First-principles data

Calculations on the reaction Ga(CH3)3(g) → Ga(CH3)2* + CH3* (dissociative adsorption; Ga(CH3)2 goes to the N atom and CH3 to the Al atom) at two bonded surface atoms (bare Al and bare N) on clean AlN(11-20) surface (cell cross-section 1.07 nm² parallel to the surface) with r2SCAN+rVV10 yield a zero-point correction to E_ads before reaction of 0.09 eV.
Calculations on the etch step (*NH)(*O)2SiF + H(g) → (*O)2SiHF + *NH• (H• breaking the Si-N back bond, from the Si side; NH in place of one of the site's O neighbours) on hydroxylated low-cristobalite SiO2(101) with 4.9 non-geminal silanols per nm² (simulation cell with a 1.63 nm² cross-section parallel to the surface) with r2SCAN+rVV10 yield a ΔZPE of adsorption before reaction of 0.02 eV.
Calculations on the etch step F2(g) → F (on a further Si) + F (on its neighbour Ge and a further Si), with the surface's Ge-Si parted (the first reaction of F2 near the Si-Ge back bond of (*Ge)2SiF2; once the site has reacted with 1 F2; Ge in place of two of the site's Si neighbours) on mono-F-terminated Si(100)-(2×1) (one F bonded to each dimer atom) (simulation cell with a 1.18 nm² cross-section parallel to the surface) with r2SCAN+rVV10 yield a ΔZPE of adsorption before reaction of 0.02 eV and a zero-point energy correction to the reaction energy, from separated reactants to product of 0.05 eV.
With r2SCAN+rVV10, we obtain for the etch step *Zn + *OH + HI(g) → *Zn-I + H2O(g) (HI turning OH into H2O, with its I going to Zn) on amorphous InGaZnO4 with an OH coverage of 6.9 nm⁻² (simulation cell with a 1.16 nm² cross-section parallel to the surface) (remark: one patch of a glass that a learned potential made; the surface is metastable, as it has a lower form) a ΔZPE of adsorption before reaction of 0.04 eV and a zero-point energy correction to the reaction energy, from separated reactants to separated products of 0.08 eV.
With r2SCAN+rVV10, we obtain for the reaction SiCl4(g) + H* → SiCl3* + HCl(g) (exchange with a surface group; the two bonds swap partners) at a surface Ge atom next to Ge on Si(001)-(2×1):H (cell cross-section 2.36 nm² parallel to the surface) a zero-point correction to E_ads before reaction of 0.01 eV and a zero-point energy correction to the reaction energy from the separated reactants to the separated products of -0.04 eV.
With r2SCAN+rVV10, we obtain for the ligand transfer F* + GaCl3 → Cl* + GaFCl2, which hands Cl to a top Zr atom (originally bonded to 5 F and 3 O) on fluorinated (-111) surface of monoclinic ZrO2 with 18.0 F atoms per nm² (simulation cell with a 1.33 nm² cross-section parallel to the surface) (remark: the starting site has a lower form; the surface is metastable, as it has a lower form) a ΔZPE of adsorption before reaction of 0.03 eV.
Calculations on the etch step (*C)3Si(OH) + H2O(g) → (*C)2Si(OH)2 + *CH (H2O breaking the Si-C back bond) on OH-terminated 4H-SiC(0001) (one OH per surface Si atom) (computational cell spanning 0.98 nm² in the surface plane) with r2SCAN+rVV10 (remark: on the hexagonally stacked one of this polytype's two terraces) yield a ΔZPE for reactant adsorption of 0.1 eV and a ZPE correction to the reaction energy (separated reactants → product) of 0.11 eV.
Calculations on the ligand transfer F* + TiCl4 → Cl* + TiFCl3, which hands Cl to a top Zn atom (originally bonded to 4 F and 1 O; already with 1 Cl in place of as many F) on fluorinated wz-ZnO(10-10), 11.9 F nm⁻² (simulation cell with a 1.34 nm² cross-section parallel to the surface) with r2SCAN+rVV10 (remark: the surface is metastable, as it has a lower form) yield a ΔZPE of adsorption before reaction of 0.04 eV and a zero-point energy correction to the reaction energy, from separated reactants to separated products of 0.00 eV.
With r2SCAN+rVV10, we obtain for the etch step (*Ge)2GeF2 + HF(g) → (*Ge)GeF3 + *GeH (HF breaking the Ge-Ge back bond; once the site has reacted with 1 F2) on F-terminated Ge(111) (one F per surface Ge atom) (computational cell spanning 1.25 nm² in the surface plane) (remark: an adsorbed atom starts beneath the surface) a ΔZPE for reactant adsorption of 0.07 eV.
With r2SCAN+rVV10, we obtain for the reaction O-H* + Hf(MeCp)2Me(OMe) → O-Hf(MeCp)2(OMe)* + CH4 (first ligand exchange) on hydroxylated m-HfO2(-111), OH_t = 2.3 nm⁻² and OH_br = 2.3 nm⁻² (t = terminal, br = bridging) (cell cross-section 1.31 nm² parallel to the surface) a zero-point correction to E_ads before reaction of 0.05 eV.
With r2SCAN+rVV10, we obtain for the reaction N-SiH2I* + NH2 → N-SiHI* + NH3 (hydrogen abstraction by a radical; following N-H* + SiH2I2 → N-SiH2I* + HI; the grafted Si is bonded to one NH of the surface) on β-Si3N4(0001) (NH2: 6.0/nm², NH: 6.0/nm²) (calculated in a cell of 1.50 square nanometers) (remark: no other adsorption site was searched) a zero-point correction to the adsorption energy of the unreacted molecule of 0.04 eV.
Calculations on the reaction Ta(NMe2)5 → Ta(NMe2)4* + NMe2* (dissociative adsorption) on bare Ru(0001) (1.01 nm² cell) with r2SCAN+rVV10 yield a zero-point correction to E_ads before reaction of -0.05 eV.
With r2SCAN+rVV10, we obtain for the reaction Ge2H6(g) → GeH3* + GeH3* (dissociative adsorption) at the two atoms of one dimer (bare Si and bare Si) on Si(001)-(2×1):H with one Sb atom in the nearest like top-layer position not directly bonded to the reaction site, which is itself not part of the H coverage (no Sb–H bond, A = 2.36 nm²) a zero-point correction to E_ads before reaction of 0.01 eV and a zero-point energy correction to the reaction energy from the separated reactants to the product of 0.04 eV.
Calculations on the reaction GaCl3(g) → GaCl2* + Cl* (dissociative adsorption; GaCl2 goes to the Ga adatom and Cl to the Ga rest atom) at an adatom and the nearest rest atom (bare Ga and bare Ga) on clean GaN(0001)-2×2 with Ga adatoms (1.05 nm² cell) with r2SCAN+rVV10 yield a zero-point correction to E_ads before reaction of 0.03 eV and a zero-point energy correction to the reaction energy from the separated reactants to the product of 0.02 eV.
Calculations on the etch step CF4(g) → CF3 (on 1 Ir and 1 O) + F (on 1 Ir) (CF4 breaking its C-F bond) on clean IrO2(110) (simulation cell with a 1.20 nm² cross-section parallel to the surface) with r2SCAN+rVV10 yield a ΔZPE of adsorption before reaction of 0.03 eV and a zero-point energy correction to the reaction energy, from separated reactants to product of 0.03 eV.
Calculations on the ligand transfer F* + Al(CH3)3 → CH3* + AlF(CH3)2, which hands CH3 to a top Al atom (originally bonded to 6 F) on α-AlF3(01-12) at the hexacoordinated surface site (simulation cell with a 1.92 nm² cross-section parallel to the surface) with r2SCAN+rVV10 yield a ΔZPE of adsorption before reaction of 0.14 eV and a zero-point energy correction to the reaction energy, from separated reactants to separated products of 0.01 eV.